MACE-MPA-0+D3(BJ) (machine-learned potential) gives S$_6$SeSn$_4$Te (#160) a v$_t$ (polycrystal) of 2.256 km/s and a θ$_D$ from elastic constants of 258.1 K.

PBE predicts that Ru2AlGe (P4/mmm) has a density of 9.203 g/cm³, an average distance from each atom to its closest neighbor of 2.605 Å, an average distance from Ge to its 8 nearest neighbors of 2.605 Å and an average distance from Al to its 8 nearest neighbors of 2.605 Å.

PBE predicts that the (110) face of zinc-blende GeSi (9.9 Å thick hydrogen-passivated film) has a VBM depth below vacuum of 4.6 eV.

PBEsol predicts that the (110) face of CoFeNi$_2$ (#99) (6.9-Å-thick slab) has a vacuum work function of 4.8 eV.

HSE06@PBE gives the (11-20) surface of CdZnTe2 (P3m1) (8.8 Å film) a VBM depth below vacuum of 5.8 eV.

HSE06 gives the (010) face of cotunnite-type CaH$_2$ (#62) (3.5-Å-thick slab) a calculated bandgap energy of 4.5 eV.

revPBE predicts that Si4C3Ge (Cm) has a calculated bandgap energy of 0.0 eV.

PBEsol gives the (100) face of BaGeMg (#129) (6.9-Å-thick slab) a vacuum work function of 3.2 eV.

PET-MAD-S 1.6+D3(BJ) (machine-learned potential) predicts that the point defect $\mathrm{Te_{Se}}^{×}$ (site 2 of 2) in CsRbSe$_4$Te (#8) (28-atom host supercell, chemical potentials taken from the elemental phases) has an energy of formation of 0.2 eV.

PET-OMat-S (machine-learned potential) predicts that CaGeMg (#216) has an atomic volume of 26 Å³/atom.

HSE06@PBE gives a sheet of Hf3Se5Te (R3) (2 layers) (remark: doubtful) an electron affinity (EA) of 4.6 eV.

TPSS gives the (010) face of LaO$_6$Sc$_2$Y (#8) (6.9-Å-thick slab) an electron affinity (EA) of 1.5 eV.